Calculated properties

compound  symmetry  case  theory  remark  principal ¹⁷O hyperfine value (smallest in size) [MHz]  principal ¹⁷O hyperfine value (middle in size) [MHz]  principal ¹⁷O hyperfine value (largest in size) [MHz]  core-polarization part of the isotropic ¹⁷O hyperfine coupling [MHz]
alpha-quartz SiO₂  P3₂21  Al substituting for Si paired with F substituting for O, charge -1, spin 1/2, about C1 symmetry, nucleus: O with 2 Si at 1.60 to 1.65 Å, 1.65 Å from the atom with the most spin  HSE06  this charge is never the stable one  -56.0  -56.4  -66.6  1.25
corundum (Al₂O₃)  -  La substituting for Al, charge +2, spin 1, about C1 symmetry, nucleus: O with 3 Al at 1.88 to 2.00 Å and 1 O at 2.12 Å, with the most spin, mean of 2 alike  HSE06  -  16.4  16.5  -119  38.0
monoclinic HfO2  P21/c  Al on Hf's site next to a vacancy of O, charge +2, spin 1/2, on the O site with 3 Hf at a mean 2.08 Å, about C1 symmetry, nucleus: O with 1 Al at 1.86 Å and 1 Hf at 2.13 Å, with the most spin  HSE06  -  69.3  72.6  -302  107